First-principles data

A (100)-oriented surface of tetragonal Ti₂W₂CN (I-4m2, #119) (8.4 Å film) was studied in r²SCAN, where its avg. NN distance rNN equals 2.046 Å, its slab thickness between the outermost nuclei equals 6.810 Å and its shortest interatomic distance d_min equals 1.967 Å.